Q: What does HSE06 ΔSCF on r2SCAN+rVV10 geometries give for a surface Zr atom (bonded to 6 O; 1.4 Å below the adsorbate-free surface's top heavy atom) beside intact adsorbed acetic acid on monoclinic ZrO2(-111) hydroxylated to 4.5 bridged OH groups/nm² (adsorbed at an areal density of 0.75/nm²) (remark: its lab check passed, but had no case like this; at best metastable, as a reacted form is lower; a bond of the surface opens; less sure for a transition metal in a compound)?
A: The core-level Zr 3d5/2 binding-energy shift (relative to the substrate's own line) is 0.33 eV.

Task: estimate the r2SCAN ΔSCF on r2SCAN+rVV10 geometries result for a Zr atom (bonded to 4 Cl, and to 2 O of the surface) of intact adsorbed ZrCl4 on amorphous SiO2 with 4.1 Si-CH3 per nm² (coverage 0.69 per nm²) (remark: not checked against measurements; one small patch, and a learned potential made the glass; at best metastable, as a reacted form is lower; less sure for a transition metal in a compound).
Answer: core-level Zr 3d5/2 binding-energy shift (relative to Zr bonded to 4 Cl in gaseous ZrCl4) -1.96 eV, initial-state part of the Zr 3d5/2 shift (relative to Zr bonded to 4 Cl in gaseous ZrCl4) -1.17 eV and final-state (screening) part of the Zr 3d5/2 shift (relative to Zr bonded to 4 Cl in gaseous ZrCl4) -0.79 eV